Simulation summary

Crystal	Space group	Functional	Result
Mg8PdCu2	C2/m	r2SCAN	EFG Vzz (Cu) 1.36 ×10²¹ V/m²; ηQ(Cu) 0.82; absolute value of the nuclear quadrupole coupling constant of copper 7.26 MHz; maximum copper nuclear quadrupole resonance (NQR) frequency 4.02 MHz
La4YS5	I4/m	r2SCAN	EFG Vzz (La) 2.21 ×10²¹ V/m²; ηQ(La) 0.11; absolute value of the nuclear quadrupole coupling constant of lanthanum 11.0 MHz; maximum lanthanum nuclear quadrupole resonance (NQR) frequency 2.36 MHz; EFG Vzz (Y) 4.46 ×10²¹ V/m²; ηQ(Y) 0.00
ordered Ba0.25Ca0.75Zn	P4/mmm	r2SCAN	EFG Vzz (Ba) 2.87 ×10²¹ V/m²; ηQ(Ba) 0.00; absolute value of the nuclear quadrupole coupling constant of barium 16.4 MHz; maximum barium nuclear quadrupole resonance (NQR) frequency 8.18 MHz; EFG Vzz (Zn) 1.39 ×10²¹ V/m²; ηQ(Zn) 0.61
Ti2RuZn	P4/mmm	r2SCAN	EFG Vzz (Ti) -0.58 ×10²¹ V/m²; ηQ(Ti) 0.00; absolute value of the nuclear quadrupole coupling constant of titanium 3.48 MHz; maximum titanium nuclear quadrupole resonance (NQR) frequency 0.745 MHz; EFG Vzz (Ru) 0.86 ×10²¹ V/m²; ηQ(Ru) 0.00
CaIr2Ga2	P4/nmm	r2SCAN	EFG Vzz (Ca) 0.09 ×10²¹ V/m²; ηQ(Ca) 0.00; absolute value of the nuclear quadrupole coupling constant of calcium 0.087 MHz; maximum calcium nuclear quadrupole resonance (NQR) frequency 0.019 MHz
Sc2Rh4ZnIn	P4/mmm	r2SCAN	EFG Vzz (Rh) -1.03 ×10²¹ V/m²; ηQ(Rh) 0.93; EFG Vzz (In) 0.24 ×10²¹ V/m²; ηQ(In) 0.00; absolute value of the nuclear quadrupole coupling constant of indium 4.53 MHz; maximum indium nuclear quadrupole resonance (NQR) frequency 0.754 MHz
TiGa6	P6_3/mmc	r2SCAN	EFG Vzz (Ti) -1.41 ×10²¹ V/m²; ηQ(Ti) 0.00; absolute value of the nuclear quadrupole coupling constant of titanium 8.45 MHz; maximum titanium nuclear quadrupole resonance (NQR) frequency 1.81 MHz
ScFe2GeC	Cmcm	r2SCAN	EFG Vzz (Ge) -7.06 ×10²¹ V/m²; ηQ(Ge) 0.63; absolute value of the nuclear quadrupole coupling constant of germanium 33.4 MHz; maximum germanium nuclear quadrupole resonance (NQR) frequency 5.39 MHz; EFG Vzz (C) -2.67 ×10²¹ V/m²; ηQ(C) 0.21
Na2ZnSi2S6	Cc	r2SCAN	EFG Vzz (Zn) -0.81 ×10²¹ V/m²; ηQ(Zn) 0.71; absolute value of the nuclear quadrupole coupling constant of zinc 2.40 MHz; maximum zinc nuclear quadrupole resonance (NQR) frequency 0.666 MHz
C28H24N2O4S4	P-1	r²SCAN+rVV10	EFG Vzz (N) -7.55 ×10²¹ V/m²; ηQ(N) 0.05; absolute value of the nuclear quadrupole coupling constant of nitrogen 3.73 MHz; maximum nitrogen nuclear quadrupole resonance (NQR) frequency 2.85 MHz
Zr2Pd2Bi	P4/mbm	r2SCAN	EFG Vzz (Zr) -8.28 ×10²¹ V/m²; ηQ(Zr) 0.82; absolute value of the nuclear quadrupole coupling constant of zirconium 35.2 MHz; maximum zirconium nuclear quadrupole resonance (NQR) frequency 9.60 MHz; EFG Vzz (Pd) 5.12 ×10²¹ V/m²; ηQ(Pd) 0.62
BaIrGe2	Cmcm	r2SCAN	EFG Vzz (Ba) 2.50 ×10²¹ V/m²; ηQ(Ba) 0.93; absolute value of the nuclear quadrupole coupling constant of barium 14.3 MHz; maximum barium nuclear quadrupole resonance (NQR) frequency 8.11 MHz
SrS4O13	C2/c	r2SCAN	EFG Vzz (Sr) 3.94 ×10²¹ V/m²; ηQ(Sr) 0.72; absolute value of the nuclear quadrupole coupling constant of strontium 29.1 MHz; maximum strontium nuclear quadrupole resonance (NQR) frequency 4.64 MHz
RbLaIn2Cl6	R3	r²SCAN+rVV10	EFG Vzz (Rb) 3.80 ×10²¹ V/m²; ηQ(Rb) 0.00; absolute value of the nuclear quadrupole coupling constant of rubidium 12.3 MHz; maximum rubidium nuclear quadrupole resonance (NQR) frequency 6.13 MHz; EFG Vzz (La) 4.12 ×10²¹ V/m²; ηQ(La) 0.00
Cs2Cu2ZrSe4	C222	r²SCAN+rVV10	EFG Vzz (Cs) -5.13 ×10²¹ V/m²; ηQ(Cs) 0.01; absolute value of the nuclear quadrupole coupling constant of cesium 0.425 MHz; maximum cesium nuclear quadrupole resonance (NQR) frequency 0.091 MHz; EFG Vzz (Zr) 4.57 ×10²¹ V/m²; ηQ(Zr) 0.04
CsGd2Ag3Te5	Cmcm	r²SCAN+rVV10	EFG Vzz (Cs) 3.95 ×10²¹ V/m²; ηQ(Cs) 0.47; absolute value of the nuclear quadrupole coupling constant of cesium 0.328 MHz; maximum cesium nuclear quadrupole resonance (NQR) frequency 0.069 MHz; EFG Vzz (Gd) -4.96 ×10²¹ V/m²; ηQ(Gd) 0.42
La8MgN5	C2/m	r2SCAN	EFG Vzz (Mg) 0.80 ×10²¹ V/m²; ηQ(Mg) 0.83; absolute value of the nuclear quadrupole coupling constant of magnesium 3.86 MHz; maximum magnesium nuclear quadrupole resonance (NQR) frequency 1.05 MHz
Y6PTe3S2	C2/m	r²SCAN+rVV10	EFG Vzz (P) -0.10 ×10²¹ V/m²; ηQ(P) 0.30; EFG Vzz (S) -0.43 ×10²¹ V/m²; ηQ(S) 0.04; absolute value of the nuclear quadrupole coupling constant of sulfur 0.717 MHz; maximum sulfur nuclear quadrupole resonance (NQR) frequency 0.358 MHz
YbCO3	Pmmn	r2SCAN	EFG Vzz (Yb) 23.9 ×10²¹ V/m²; ηQ(Yb) 0.38; EFG Vzz (C) 2.47 ×10²¹ V/m²; ηQ(C) 0.01
NiPt5Zn6	P2/m	r2SCAN	EFG Vzz (Ni) 2.37 ×10²¹ V/m²; ηQ(Ni) 0.28; absolute value of the nuclear quadrupole coupling constant of nickel 9.30 MHz; maximum nickel nuclear quadrupole resonance (NQR) frequency 4.71 MHz
LaPt2GaAl	P4/nmm	r2SCAN	EFG Vzz (La) 4.80 ×10²¹ V/m²; ηQ(La) 0.00; absolute value of the nuclear quadrupole coupling constant of lanthanum 23.9 MHz; maximum lanthanum nuclear quadrupole resonance (NQR) frequency 5.12 MHz; EFG Vzz (Ga) -3.24 ×10²¹ V/m²; ηQ(Ga) 0.00
NiPtCu2	C2/m	r2SCAN	EFG Vzz (Ni) -4.78 ×10²¹ V/m²; ηQ(Ni) 0.12; absolute value of the nuclear quadrupole coupling constant of nickel 18.7 MHz; maximum nickel nuclear quadrupole resonance (NQR) frequency 9.39 MHz; EFG Vzz (Cu) -1.56 ×10²¹ V/m²; ηQ(Cu) 0.31
CaYAgS3	C2/m	r2SCAN	EFG Vzz (Ag) -6.99 ×10²¹ V/m²; ηQ(Ag) 0.04; EFG Vzz (Ca) 1.08 ×10²¹ V/m²; ηQ(Ca) 0.45; absolute value of the nuclear quadrupole coupling constant of calcium 1.06 MHz; maximum calcium nuclear quadrupole resonance (NQR) frequency 0.223 MHz
Mg2Pt3Zn	P-3m1	r2SCAN	EFG Vzz (Mg) 0.03 ×10²¹ V/m²; EFG Vzz (Zn) -0.35 ×10²¹ V/m²; ηQ(Zn) 0.00; absolute value of the nuclear quadrupole coupling constant of zinc 1.03 MHz; maximum zinc nuclear quadrupole resonance (NQR) frequency 0.309 MHz